Simulation summary

According to BLYP, a Cu substitutional on Cr (8-fold site) in Cr3Au5 in #65 (16.7% Cu) (remark: not the ground state) has a density of states within about 0.4 eV of the Fermi level of 0.664 states/eV per atom, a spin polarisation near the Fermi level of 40.23 %, a net spin moment of the cell of 20.45 μB and a largest spin moment on one atom of 3.726 μB.